With PBE, we obtain for a slab model of the (100) surface of AlAu (t ≈ 13 Å, outermost Al atoms replaced with Sn) an average nearest-neighbour interatomic distance of 2.632 angstrom, a thickness between the outermost atoms of 12.52 angstrom and a distance from a substituent to the closest unsubstituted atom of the slab of 2.890 angstrom.

With LDA, we obtain for epsilon-InAu3 a N(E) within ~0.4 eV of E_F of 0.303 states/eV per atom.

With PBE, we obtain for the neutral P self-interstitial in ordered Al0.5Ga0.5P [P4/mmm] (32 atoms per supercell) a N(E) within ~0.4 eV of E_F of 0.292 states/eV per atom.

Calculations on a sheet of Sn2SSe3 [Pm] (1 layer) with PBEsol+D3(BJ) yield a calculated smallest direct gap of 0.919 eV.

Calculations on ordered CrAs0.5Sb0.5 [Pmn21] with PBEsol yield a magnetic moment per atom of 1.2 μB/atom.

Calculations on an AlGa2Sb3(100) slab [Imm2] (film 6.6 angstroms in thickness) with LDA yield a valence band maximum below the vacuum level of 4.8 eV.

With vdW-DF-cx, we obtain for a two-dimensional structure of MoW2S3Se3 [Cm] (2-layer) (remark: doubtful) a valence band maximum below the vacuum level of 5.0 eV.

Calculations on C on the N site in Ga3NP2 [P3m1] (1 of 4 replaced) with LDA yield a substitution energy E_sub of 2.2 eV.